Within hybrid DFT (HSE06), a C vacancy near the interface of SiO2 on 4H-SiC(11-20) (4-fold Si-coordinated site in 4H-SiC, 2.2 Å away from interface 2) (remark: one site in one model; the defect moves or rebonds away from this site; this method missed its lab check) is found to have a spacing of the (q/q−1) and (q+1/q) charge transition levels, U_eff = ε(q/q−1) − ε(q+1/q), at q = +1 of 1.56 eV.
Within r²SCAN ΔSCF on r²SCAN+rVV10 geometries, a Cl atom (in Cl3Si; bonded to Si; accepting an H bond from O; one of 3 alike) of reacted SiCl4 (split into Cl3Si (on O) and Cl (on Si)) on dehydrated a-SiO₂ (strained, exposed Si sites, 1.4 free OH nm⁻²) (adsorption density 0.69 nm⁻²) (remark: its lab check passed, but had no case like this; one small patch, and a learned potential made the glass; the surface is metastable, as it has a lower form; other products may be lower) is found to have an EB(Cl 2p3/2) (adsorbate-free surface E_vac = 0, calibrated to one experimental line) of 206.16 eV.
Within PBE0-D3(BJ)//ωB97X-D3(BJ), the gas-phase dissociation Hf(OMe)4(OH2) → Hf(OMe)4 + H2O (remark: not checked against measurements) is found to have a dissociation energy at 0 K of 0.37 eV.
Gd–Ce co-doped polar o-phase ZrO₂ (Pca2_1) with Gd on 6.25% and Ce on 3.12% of cation sites, compensated by vacancies on 1.56% of O sites (σ = 0, Zr₂₉Gd₂CeO₆₃ SQS (one configuration), homogeneous P reversal through Pbcm, O anions traversing the metal planes) was studied in DFT (PBEsol) (remark: not checked against measurements), where its polarization switching barrier equals 133.1 meV per formula unit, its energy of the switched state referenced to the as-built state, dopants staying on the same sites equals 15.5 meV per formula unit and its Psp (half the switching charge along c) equals 68.2 μC cm⁻².
Within optB88-vdW//rev-vdW-DF2, decomposition of adsorbed CNH to adsorbed NH and adsorbed atomic carbon on Si-terminated CoSi₂(111) (remark: the same calculation in rev-vdW-DF2 missed its lab check; the surface itself rearranges) is found to have a transition-state energy relative to the adsorbed reactant of 1.55 eV.
The boron interstitial in baddeleyite-type HfO₂ (charge 0, spin 1/2, about C1 symmetry, nucleus: Hf with 7 O at 2.04 to 2.24 Å, 3.22 Å from the atom with the most spin) was studied in hybrid DFT (HSE06) (remark: hardly checked against measurements for such a metal; this charge is never the stable one; the orbital term is left out, and may be large; the isotropic part lacks core polarization), where its isotropic hyperfine coupling constant of ¹⁷⁷Hf equals 20.7 MHz and its ¹⁷⁷Hf dipolar HFC A_dip (A∥ = A_iso + 2A_dip) equals 1.05 MHz.
Within r²SCAN + Landauer transport, interstitial O at the Σ5 (310)[001] symmetric tilt grain boundary in L12 Al3Sc (1.89 solute atoms per nm²) (remark: this method missed its lab check on pure metals' clean boundaries; may not be converged) is found to have a RA_doped − RA_clean of 0.22 fΩ m², a specific resistance of 2.01 fΩ m², a mean electron reflection probability of 53.8 % and an area-normalized Landauer conductance of 0.2672 ×10¹⁵ S/m².
the reaction Ti(N(CH3)2)3(Cp)* → Ti(N(CH3)2)3* + (Cp)* on Si-terminated C54-TiSi2(111) was studied in RPBE//rev-vdW-DF2 (remark: a much lower path may exist; DFT didn't follow the whole path; the reactant is unbound in this method, so this means little), where its transition-state energy relative to the adsorbed reactant equals 1.32 eV.
Within HSE06 ΔSCF on r²SCAN geometries, a Zn atom (neighbours O at 1.92, 1.98 and 2.08 Å; H at 1.75 Å; nearest metal Zn at 2.95 Å; 1.75 Å from the defect) at an O vacancy holding one H (charge -1; as H on metal; the missing O was bonded to 2 Ga and 2 Zn; nearest metals Ga at 1.1 Å, Ga at 1.7 Å, Zn at 2.5 Å, Ga at 3.2 Å and Zn at 3.4 Å) in amorphous Ga-Zn-O with Ga:Zn = 2:1 (remark: not checked against measurements; a learned potential made the glass; metals trap two of the electrons, and in HSE06 such forms are almost never as stable as charge +1; includes a lasting rearrangement of the glass; without the cell's charged background, about 0.2 eV higher per unit of positive charge) is found to have a Zn 2p core-level shift (CLS) from the mean Zn binding energy in the pristine film of 0.05 eV.
the elementary step AlHI* → AlH* + I* at the Al/Ir-terminated (110) surface of IrAl was studied in harmonic transition-state theory on RPBE//rev-vdW-DF2 (remark: the barrier may be far too high, as the path may not begin at the reactant's lowest pose; DFT didn't follow the whole path; the saddle is mainly another motion than the bond's breaking), where its log10 of the site-normalized backward rate constant in s⁻¹ at unit coverages, 300 °C equals 7.7.
Within rev-vdW-DF2//r²SCAN+rVV10, the reaction SiH3CH3(g) → SiH2CH3* + H* (dissociative adsorption) at two neighbouring atoms of a step's edge (bare Si and bare Si) on otherwise H-covered Si(001)-2×1 with unrebonded SB steps (4.73 nm² cell) (remark: r2SCAN+rVV10 missed its lab check on barriers; a spin crossing wasn't calculated) is found to have a transition-state energy relative to the adsorbed state of 0.16 eV, a transition-state energy relative to the separated reactants of -0.31 eV, a reverse barrier height Eb,rev of 2.06 eV and a ΔE‡_overall, largest rise from any state to a subsequent one of 0.16 eV.
Within DFT (PBEsol), Al-substituted m-phase HfO₂ (P21/c) with an Al cation fraction of 6.25% and a compensating O-vacancy fraction of 1.56% (film constrained in plane to the (001) net of the polar phase, biaxially strained by -3%, own lowest-energy orientation, alloy modeled by one Hf₃₀Al₂O₆₃ SQS) (remark: not checked against measurements) is found to have an average clamped static dielectric constant of 17.4, an out-of-plane static permittivity at fixed strain, long axis along the film normal and twofold axis in plane of 15.2, a ⟨ε∞⟩ of 4.91, a minimum principal static dielectric constant (clamped, constant strain) of 14.5, an intermediate principal low-frequency dielectric constant at constant strain, ionic plus electronic of 18.1 and an ε_max^S (static, largest principal value) of 19.6.